{"formula": "Hf4SeS3Te4", "case": "two-dimensional structure", "xc": "AM05", "remark": "doubtful: it includes the strain energy of another functional's geometry", "E_form [eV per atom]": -1.16}
{"formula": "C1b MnPtSb", "xc": "PBE", "remark": "doubtful: it includes the strain energy of another functional's geometry", "E_form [eV per atom]": -0.34}
{"formula": "InGaSeTe", "sg": "#160", "xc": "PBEsol", "remark": "doubtful: it includes the strain energy of another functional's geometry", "E_form [eV per atom]": -0.34}
{"formula": "ScSbSe2Te", "sg": "#160", "case": "two-dimensional structure, 1 monolayer", "xc": "PBE+D3(BJ)", "E_form [eV per atom]": -0.82}
{"formula": "tetragonal chromium monoboride", "sg": "#141", "xc": "PBEsol", "E_form [eV per atom]": -0.59, "experiment": "CrB (orthorhombic, Cmcm): formation enthalpy = -0.391 eV/atom"}
{"formula": "Zn3HgCd4Te8", "sg": "#5", "xc": "PBEsol+D3(BJ)", "remark": "doubtful: it includes the strain energy of another functional's geometry", "E_form [eV per atom]": -0.16}
{"formula": "Co6NiPdSi8", "sg": "#146", "xc": "PET-OMat-S (machine-learned potential)", "E_form [eV per atom]": -0.54}
{"formula": "CaMgO4", "sg": "#14", "xc": "r2SCAN", "E_form [eV per atom]": -1.96}
{"formula": "YSc4N5", "sg": "Immm", "xc": "BLYP", "remark": "doubtful: it includes the strain energy of another functional's geometry", "E_form [eV per atom]": -2.12}
{"formula": "TiMoSeTe3", "sg": "#156", "xc": "rev-vdW-DF2", "E_form [eV per atom]": -0.54}
{"formula": "SnBiSbTe4", "sg": "#160", "case": "two-dimensional structure, 1 monolayer", "xc": "PET-OMAD-S (machine-learned potential)", "remark": "doubtful: it includes the strain energy of another functional's geometry", "E_form [eV per atom]": -0.18}
{"formula": "AuCu3-type ScPd3", "xc": "PBEsol", "E_form [eV per atom]": -0.86}
{"formula": "Ga3Al3Sb5P", "sg": "#8", "xc": "PBE+D3(BJ)", "remark": "doubtful: it includes the strain energy of another functional's geometry", "E_form [eV per atom]": -0.12}
{"formula": "InSb3Se2Te4", "sg": "#6", "case": "two-dimensional structure, 1 monolayer", "xc": "r²SCAN+D4", "remark": "doubtful: it includes the strain energy of another functional's geometry", "E_form [eV per atom]": -0.19}
{"formula": "PdNb2S6", "case": "sheet", "xc": "PET-OMAD-S (machine-learned potential)", "E_form [eV per atom]": -0.89}
{"formula": "Sc5AlN6", "sg": "#157", "xc": "PET-OMat-S (machine-learned potential)", "E_form [eV per atom]": -1.74}
{"formula": "α-cristobalite-like carbon dioxide", "xc": "PBEsol", "E_form [eV per atom]": -0.96}
{"formula": "Sn2CuO3", "sg": "#129", "case": "two-dimensional structure, 1 monolayer", "xc": "rev-vdW-DF2", "E_form [eV per atom]": -1.11}
{"formula": "PZT 50/50", "sg": "#38", "xc": "BLYP", "remark": "doubtful: it includes the strain energy of another functional's geometry", "E_form [eV per atom]": -2.53}
{"formula": "In2Ga4As3P3", "sg": "#8", "xc": "r2SCAN", "E_form [eV per atom]": -0.43}
{"formula": "YPtGa", "sg": "#189", "xc": "r2SCAN", "E_form [eV per atom]": -1.19}
{"formula": "BN", "sg": "P-6m2", "case": "sheet, 1 layer", "xc": "r²SCAN+rVV10", "E_form [eV per atom]": -1.39}
{"formula": "IrPt2Ni5Si4", "sg": "#156", "xc": "MS2", "remark": "doubtful: it includes the strain energy of another functional's geometry", "E_form [eV per atom]": -0.34}
{"formula": "Ag5CuSn2", "sg": "P21/m", "xc": "MACE-MPA-0 (machine-learned potential)", "E_form [eV per atom]": 0.01}